Computed values

[LDA against the same mixture relaxed again] KLiPt4Al8 (space group R-3m, No. 166), compare: mixture: LDA energy relative to the mixture of competing phases = 49 meV/atom
[LDA against the same mixture relaxed again] Cs2Ba4CuZn4Ge4Si25 (space group I-4, No. 82), compare: mixture: LDA energy relative to the mixture of competing phases = 4 meV/atom